Calculated properties

formula & space group & method & formation energy [eV/atom] \\
\hline
Ba$_{4}$SrCa$_{3}$Bi$_{4}$ & I$\bar{4}$2m & PET-OMat-S (machine-learned potential) & -0.74 \\